Q: What does PET-OMat-S (machine-learned potential) give for LiCaN [Pnma] (+1% biaxial strain in the (001) plane)?
A: The volume per atom is 14.5 Å³/atom.

Q: What does GFN1-xTB (tight binding) give for ordered W0.75Mo0.25Se2 [Imm2] (-0.5% biaxial strain in the (001) plane)?
A: The volume per atom is 18.9 Å³/atom.

Q: What does MACE-MPA-0 (machine-learned potential) give for HoAgTe2 [I41/amd]?
A: The volume per atom is 30.2 Å³/atom.

Task: estimate the MACE-MPA-0 (machine-learned potential) result for YAlSe3 [R32].
Answer: volume per atom 25.0 Å³/atom